- β-Ga₂O₃, (V_{O} + Ti_{Ga}) complex, Ga site with 6 O neighbours at a mean 2.00 Å and O site with 4 Ga neighbours at a mean 2.01 Å, magnetic moment 1 μ_B at q = +2 and 0 μ_B at q = +1, metastable configuration at q = +1: HISS (remark: one charge is never the lowest (negative U); it has rearranged away from the named sites; the pair isn't bound at some charges) mass-weighted atomic displacement between the relaxed +2 and +1 charge states 12.10 amu^½ Å, largest atom displacement on changing charge state, +2/+1 1.34 Å
- cubic diamond (C), Mg_{C}, spin state with total moment 2 μB for defect charge 0 and 1 μB for defect charge -1: HSE06 (remark: such energies were too low in their lab check) classical (Franck-Condon) emission energy for radiative electron capture at charge 0 3.08 eV, vertical photoionization energy for electron emission from charge state -1 3.33 eV, vertical emission energy for radiative capture of a hole by the defect in charge state -1 1.97 eV, vertical hole photoionization energy of the defect in charge state 0 2.22 eV
- initially bare Al(111), then modified (added F: 10.9 per nm²), recoil ejection of F from the surface, kick along the outward normal to the F atom, which has 1 F-Al bond to the surface and is outermost, 0.83 nm² cell at 0 K: r2SCAN (remark: this method missed its lab check on differences between elements' cohesive energies) energy to remove a neutral F atom to infinity without relaxation 7.04 eV
- diamond-cubic Ge, Feᵢ, defect conc. 1E20/cm³, zero charge, 2 unpaired e⁻: r2SCAN + T-matrix and Boltzmann transport (remark: this method missed its lab check; leaves out scattering by the defect's spin or reorientation; sensitive to a small gap between the defect's levels) phononic thermal conductivity kph at 200 K 61.4 W/(m K), phononic thermal conductivity kph at 400 K 32.8 W/(m K), phononic thermal conductivity kph at 600 K 22.5 W/(m K)
- Sb₂Te₃, Sb knock-on, tetradymite structure, recoiling atom with 6 Te bonds, 140-atom supercell, 0 K, at the r2SCAN+rVV10 lattice, about 3° off the direction of one bond, heading into that neighbour, 3° from the nearest bond, 54° from the c axis, trajectory line 0.1 Å from the Te atom 3.0 Å ahead: r2SCAN molecular dynamics peak kinetic energy of any non-PKA atom (6.91 eV recoil) 5.4 eV, peak kinetic energy of any non-PKA atom (8.29 eV recoil) 6.6 eV, peak kinetic energy of any non-PKA atom (9.95 eV recoil) 8.1 eV, peak kinetic energy of any non-PKA atom (11.9 eV recoil) 9.9 eV, peak kinetic energy of any non-PKA atom (13.1 eV recoil) 10.9 eV, peak kinetic energy of any non-PKA atom (14.3 eV recoil) 12.1 eV
- amorphous Si₃N₄ (NH₂: 4.3 nm⁻², NH: 4.3 nm⁻²), F atom (in a molecule with no bond to the surface; bonded to C; one of 6 alike) of intact adsorbed hexafluoroacetylacetone (enol), adsorbate coverage of 0.86 per nm²: r2SCAN ΔSCF on r2SCAN+rVV10 geometries (remark: not checked against measurements; one small patch, and a learned potential made the glass; the surface is metastable, as it has a lower form; at best metastable, as a reacted form is lower; less sure, as electrons probably drifted into a level that the hole pulls down) core-level F 1s binding-energy shift relative to F bonded to C in gaseous Hhfac, a mean over 6 such atoms -1.60 eV, final-state (screening) part of the F 1s shift (relative to F bonded to C in gaseous Hhfac, a mean over 6 such atoms) -1.11 eV
- amorphous SiO₂/amorphous InGaZnO₄ heterostructure, O atom (bonded to 1 Ga at 1.89 Å, 1 W at 1.90 Å and 1 In at 2.22 Å; bonded to the added W; 6.3 Å into the amorphous InGaZnO4 from the other interface) at W on Ga's site with added H (charge +3; spin moment 1 μB; 6.8 Å into the amorphous InGaZnO4 from the interface) in a stack: PBEsol ΔSCF on HSE06 geometries (remark: atoms' shifts narrowly missed their lab check; one small model of the interface; includes a wider rearrangement of the stack; an unsure alignment) oxygen 1s chemical shift excluding final-state screening, referred to the average photoemission line inside the amorphous InGaZnO₄ film without the defect 1.61 eV, O 1s CLS, screening part (ref. mean line inside defect-free a-InGaZnO₄) -0.22 eV
- OH-terminated α-cristobalite SiO₂(101) bearing 4.9 single Si–OH groups per square nanometer, C atom (in C6H19HfInN3O2; bonded to 3 H and N; 4.9 Å above the adsorbate-free surface's top heavy atom; one of 5 alike) of the adsorbed product of the step In-O-H* + Hf(NMe2)4 → In-O-Hf(NMe2)3* + HNMe2 (earlier: InMe3 binds at O-H and loses Me as CH4, then H2O replaces the grafted group's Me with OH, releasing CH4 (twice)), adsorbate coverage of 0.61 per nm²: r2SCAN ΔSCF on r2SCAN+rVV10 geometries (remark: not checked against measurements; the product may have lower forms) core-level shift of C 1s, referenced to C bonded to 3 H and N in isolated Hf(NMe2)4, mean of 8 such atoms 0.91 eV, ΔBE_initial(C 1s) vs. C bonded to 3 H and N in gas-phase Hf(NMe2)4, 8-atom mean 1.38 eV, C 1s CLS final-state contribution (ref. C bonded to 3 H and N, gaseous Hf(NMe2)4, mean over 8 such atoms) -0.47 eV
- gas-phase dissociative ionization e⁻ + TeMe(NHtBu) → TeMe + NHtBu⁺ (rearranged) + 2 e⁻: B2GP-PLYP-D3(BJ)//ωB97X-D3(BJ) (remark: not checked against measurements) thermochemical onset at 0 K 6.95 eV
- sapphire (Al₂O₃), (Mg_{Al} + Hf_{Al}) complex, charge -1, spin 1/2, about C3 symmetry, nucleus: O with 2 Al at 1.82 Å, 1 Mg at 2.13 Å and 1 Hf at 2.14 Å, 2.14 Å from the atom with the most spin, mean of 3 alike: PBEsol on HSE06 geometries ¹⁷O isotropic hyperfine coupling constant -17.6 MHz, ¹⁷O anisotropic hfi parameter (A∥ − a)/2 -2.12 MHz, ¹⁷O nuclear quadrupole coupling e²Qq/h -2.59 MHz, Voronoi spin population of the atom 0.026 electrons
- Ru in P63/mmc, Mo-H pair (Mo on Ru's site and interstitial H), 96-site supercell, 1.99 Å apart, sharing 4 host neighbours, H beside 5 Ru: r2SCAN (remark: not checked against measurements) Eb (positive if bound) 0.046 eV
- RuAl in Pm-3m, cubic, vacancy-mediated Zr diffusion, starting from Zr_Ru + V_Ru, lowest-energy pair with Zr moved to the Al site: r2SCAN zirconium Bader net charge in the minimum-energy state 1.49 e, Zr magnetic moment in the lowest-energy configuration 0 μ_B, defect relaxation volume in the ground state 8.5 Å3, d_min(Zr-Ru) in the lowest-energy configuration 2.57 Å, d_min(Zr-Al) in the lowest-energy configuration 2.82 Å
- CH₃CH₂CH₃(a) → CH₃CHCH₃(a) + H(a) on the Al-terminated (10-11) face of Ni₂Al₃: RPBE//rev-vdW-DF2 saddle-point energy with respect to the gaseous reactant 1.38 eV
- AlHMe2 adsorbed on bare monoclinic ZrO2(-111), undissociated, 0.75 molecules/nm²: r2SCAN+rVV10 (remark: not checked against measurements; counts from the monomer, though the vapour can be largely dimers) ΔE_ads (negative means binding) -2.68 eV
- amorphous Ga-Zn oxide (Ga:Zn = 1:5), O atom (bonded to 4 Zn; 3.05 Å from the defect) at an O vacancy (charge 0; the missing O was bonded to 5 Zn; nearest metals Zn at 1.9 Å, Zn at 2.0 Å, Zn at 2.1 Å, Zn at 2.4 Å and Zn at 2.6 Å): HSE06 on r2SCAN geometries (remark: such values missed their lab check; a learned potential made the glass) C_Q(¹⁷O) -2.68 MHz
- amorphous ternary oxide containing indium and zinc in a mole ratio of 1 to 2, O atom (bonded to 4 Zn at 1.94 to 2.01 Å), quenched structure 5, no defects: r2SCAN with semicore states (remark: such values missed their lab check; a learned potential made the glass) C_Q(¹⁷O) 2.08 MHz
- bare (001) surface of monoclinic HfO₂, etch step *HfBr + HBr(g) → *HfBr-Br + H (on 1 O), where Br is shared with Hf (HBr splitting its H-Br bond; once the site has reacted with 1 HBr), surface area of 1.06 nm² per cell: ωB97M-V//r2SCAN+rVV10 (remark: not checked against measurements; the surface is metastable, as it has a lower form) E_ads before reaction (negative = bound) -0.55 eV, ΔE from the separated reactants to the product -1.27 eV
- loss of one N atom from adsorbed N₂O to the Mo(110) surface, leaving NO* and N*, at a chlorine precoverage of 8.9 atoms per nm², in-plane cell area 1.12 nm²: optB88-vdW//rev-vdW-DF2 (remark: the same calculation in rev-vdW-DF2 missed its lab check on clean surfaces' barriers; the layer rearranges into a higher form than its reference, and a lower one may exist; the clean surface's value is doubtful) ΔETS relative to the clean surface (gas-phase reference for both) 1.86 eV
- pseudomorphic Si0.5Ge0.5 on Si(001), Ge atom (bonded to 1 Si at 2.40 Å and 2 Ge at 2.45 to 2.60 Å; 2.1 Å from the defect's centre; 4.9 Å into the Si0.5Ge0.5 from the interface) at a Ge vacancy (charge 0; 3.5 Å into the Si0.5Ge0.5 from the interface) in a stack: PBEsol ΔSCF on HSE06 geometries (remark: atoms' shifts narrowly missed their lab check; one small model of the interface) shift in the germanium 2p core-electron binding energy from its mean inside the pristine Si₀.₅Ge₀.₅ -0.23 eV, ΔE_init(Ge 2p) relative to the mean binding energy inside defect-free Si₀.₅Ge₀.₅ 0.07 eV, core-hole screening term in the germanium 2p photoemission shift from the mean line inside the Si₀.₅Ge₀.₅ before the defect is introduced -0.30 eV
- HfZrO₄ in Pc, monoclinic, (Y_{Hf} + La_{Zr}) complex, polar orthorhombic phase, Hf and Zr in alternate (001) planes, charge 0, atom: Y with 7 O at 2.20 to 2.34 Å, part of the defect: PBEsol ΔSCF on r2SCAN geometries (remark: such values missed their lab check, which had only other elements) Y 3d binding energy minus that of yttrium substituting for hafnium in charge state -1 0.20 eV
- Al adatom on Zr(0001): PBEsol shortest distance to an Zr atom at the most stable adsorption site 2.77 Å, adsorption height at the most stable site, measured from the clean surface's topmost atom 2.07 Å, magnitude of the adatom's Hirshfeld magnetic moment (spin only) at the lowest-energy site 0.00 μ_B
- ABC-type thermal ALD process for NiSi on Ni/Si-terminated NiSi(111) (A = NiCp(NO), B = SiH₄, C = H₂), doses: 10 Pa for 2 s then 100 Pa for 10 s then 100 Pa for 10 s, with 5 s purges: a mean-field microkinetic model on optB88-vdW//rev-vdW-DF2 (worse than guessing on published processes) (remark: this model missed its lab check; the model has no sink for the precursor's carbon, so any that stays limits growth; saturation is unsure, as dense layers rebuild the surface; no growth of NiSi, with solid SiO2 favoured; that may be false, as this functional puts deposition too far uphill; not yet steady) net Ni growth per cycle at 400 °C 0.12 atoms/nm², net Si growth per cycle at 400 °C 0.23 atoms/nm²
- HfO₂ + 3.12 at.% Mg + 6.25 at.% Nb (cation basis), orthorhombic Pbca, antipolar, cell and ions relaxed to zero stress, single Hf₂₉Nb₂MgO₆₄ SQS cell: HSE06 on r2SCAN+rVV10 geometries (remark: not checked against measurements) computed energy band gap (counting any defect levels) 4.7 eV
- the second intermediate in the aqueous cleavage of the Ga-Sb bond of GaCl2(H2O)-SbH2 (a cluster model of GaSb) by H3PO4, 3 further explicit waters, etchant at 1 mol/L, a path on which the metal first binds the new group; at this point: with the bond whole and a new group other than water on the metal: B3LYP-D4/C-PCM Ga–Sb distance to the leaving group 2.644 Å
- amorphous ternary oxide containing gallium and zinc in a mole ratio of 1 to 2, Zn atom (bonded to 4 O; 3.67 Å from the defect) at an O vacancy (charge 0; the missing O was bonded to 4 Zn; nearest metals Zn at 1.4 Å, Zn at 1.4 Å, Zn at 1.7 Å, Zn at 3.1 Å and Zn at 3.4 Å): HSE06 on r2SCAN geometries (remark: such values missed their lab check; a learned potential made the glass) ⁶⁷Zn quadrupole coupling constant (C_Q) 18.5 MHz
- isolated Rh atom dissolved interstitially in an amorphous Si-rich SiN:H dielectric (H atomic fraction 13%), charge -1 e, most stable site in each amorphous cell, cell-averaged: r2SCAN (remark: the glass is a bond-switching model) spin moment of the whole cell (N↑ − N↓) 0.0 μ_B
- hydroxyl-terminated hexagonal La₂O₃(0001) with a surface OH density of 10.0 nm⁻², reaction O-H* + WF6 → O-WF5* + HF (first ligand exchange), A = 1.20 nm² per surface cell: RPBE//r2SCAN+rVV10 (remark: r2SCAN+rVV10 missed its lab check on barriers; a higher saddle may lie on the way; a more strongly bound state lies off this path; other bonds change too) Ea (relative to the adsorbed state) 1.19 eV
- free-standing rock-salt (Fm-3m) MgO(100) slab with 7 cation layers, unterminated 3×3 slab cell, 79 Å², 1 Sr replacing Mg, dopants in the middle of the slab: LDA on r2SCAN+rVV10 geometries (remark: not checked against measurements) solution energy (taking up rock-salt SrO and giving off rock-salt MgO) 2.436 eV per Sr, doping-induced change in vacuum-level offset (absolute value) 0.00 eV
- gaseous BiI, name: bismuth monoiodide: binary-encounter-Bethe (BEB) theory on Hartree-Fock orbitals with an ωB97M-V threshold (remark: this method missed its lab check) peak electron-impact total ionization cross section (TICS) 11.1 Å²
- a Ge dangling bond (backed by two Ge and one Si) with added NH2 near the interface of SiO2 on relaxed Si0.25Ge0.75(001), 0.5 Å into the Si0.25Ge0.75 from interface 2: HISS (remark: one site in one model; shallow levels aren't counted; a lower structure may be missing) stable charge state for EF from EV to EC in Si₀.₂₅Ge₀.₇₅ 0.00 e
- reaction AlCl* → Al* + Cl* on Al/Cu-terminated η2-CuAl(001) (axes b < c < a): rev-vdW-DF2 (remark: this method puts whole depositions too far uphill) ΔrE for separately adsorbed species -0.11 eV
- zinc cluster (n = 4) on a monolayer MoSe₂ support, minimum-energy configuration found, non-reacted with the surface: rev-vdW-DF2 (remark: the same calculation in r2SCAN+rVV10 missed its lab check) island binding energy per atom with respect to well-separated adatoms (> 0 if bound) 0.14 eV, energy required to detach a single atom from the cluster onto the bare surface as an isolated adatom 0.19 eV, formation energy per atom relative to the bulk metal 0.80 eV, per-atom atomization energy of the supported cluster, to free atoms and the bare surface 0.30 eV, dissociation energy into adsorbed 2-atom and 2-atom clusters 0.38 eV